First-principles data

At the DFT-PBEsol level, trigonal ReRu<sub>4</sub>Ir<sub>3</sub> in P3m1 shows a cell parameter a of 2.712 angstrom, a c-axis length of 17.28 angstrom, a calculated density of 17.61 g/cm^3, a mean nearest-neighbour (NN) spacing of 2.643 angstrom, a shortest Ru–neighbor distance in the first coordination shell of 2.592 angstrom and a maximum first-shell bond length around ruthenium of 2.712 angstrom.
According to SevenNet-l3i5 (machine-learned potential), monoclinic ordered Ge<sub>0.5</sub>Si<sub>0.5</sub>O<sub>2</sub> in P2<sub>1</sub> (-3% uniaxial strain along [100]) has a volume per atom of 15.1 Å³/atom.
According to HSEsol, tetragonal PbMgSSe in P4/mmm (remark: doubtful: the gap is so narrow that the bands may be crossed or inverted) has a calculated smallest valence-to-conduction band gap at the same k-point of 0.587 eV.
At the r2SCAN+rVV10 level, hexagonal B<sub>2</sub>NP in P-6m2 shows a directionally averaged hole effective mass (harmonic mean) of 0.120 m_0, a shear modulus (VRH average) of 46.61 GPa, a Hill Young's modulus E<sub>H</sub> of 120.1 GPa, an elastic tensor component C<sub>11</sub> of 459.9 GPa and an elastic tensor component C<sub>12</sub> of 229.1 GPa.
At the DFT-PBEsol level, orthorhombic AgH<sub>2</sub>OCl in Cmcm shows a heat of formation of -0.77 eV/atom.
At the MACE-MPA-0 (machine-learned potential) level, rhombohedral Ta<sub>4</sub>C<sub>3</sub> in R3m shows a volume per atom of 12.3 Å³/atom.
According to DFT-PBEsol, orthorhombic LiCuVO<sub>4</sub> (-4.5% biaxial strain in the (010) plane) (remark: doubtful) has an average in-plane stress (tensile positive) of -10.06 GPa.
At the DFT-PBEsol level, monoclinic Si<sub>2</sub>GeN<sub>4</sub> in P2<sub>1</sub>/m (+1.2% biaxial strain in the (100) plane) shows a maximum first-shell bond length around silicon of 1.767 angstrom and an out-of-plane strain normal to (100) of -0.922 %.
At the DFT-PBEsol level, TaAlB4 in Pmmm shows a bulk modulus B of 249 GPa.
At the DFT-PBE level, trigonal ordered Mg<sub>0.75</sub>Hg<sub>0.25</sub>S<sub>0.25</sub>Te<sub>0.75</sub> in P3m1 shows a heat of formation of -0.78 eV/atom.
At the DFT-PBEsol level, tetragonal La<sub>2</sub>YAlO<sub>6</sub> in P4/mmm shows a heat of formation of -3.14 eV/atom.
At the DFT-PBE level, orthorhombic ScBa<sub>2</sub>NbO<sub>6</sub> in Amm2 (on the lattice of ScPb2NbO6) shows a mean nearest-neighbour (NN) spacing of 2.139 angstrom and a mean Ba-site bond distance (CN = 3) of 2.806 angstrom.